low-density a-InGaZnO4 (ρ = 4.75 g/cm³), O atom (bonded to 1 In, 1 Ga and 1 Zn; 3.98 Å from the defect) at interstitial H (charge +1; as a hydroxyl; nearest metals Zn at 2.4 Å, In at 2.5 Å, Zn at 2.6 Å, Ga at 3.3 Å and Ga at 3.7 Å) by r²SCAN (remark: not checked against measurements; a learned potential made the glass; without the cell's charged background, about 0.2 eV higher per unit of positive charge; with the core hole its sign may differ) -> initial-state chemical shift of the O 1s binding energy from its mean in the defect-free film 0.02 eV, initial-state chemical shift of the O 1s XPS binding energy from the same atom's defect-free value 0.12 eV
non-crystalline SiO2 carrying 4.1 OH per nm² of surface, surface O atom (bonded to Si, and to Si of the adsorbate; 0.4 Å below the adsorbate-free surface's top heavy atom) beside the adsorbed product of the step O-Si(nPr)(OMe)2* + H2O → O-Si(nPr)(OH)(OMe)* + MeOH (earlier: Si(nPr)(OMe)3 binds at O-H and loses OMe as MeOH), coverage 0.69 per nm² by r2SCAN+rVV10 (remark: one small patch, and a learned potential made the glass; the surface is metastable, as it has a lower form; the product may have lower forms) -> internuclear distance of the oxygen-silicon bond 1.60 Å, bond length between surface O and adsorbate Si 1.65 Å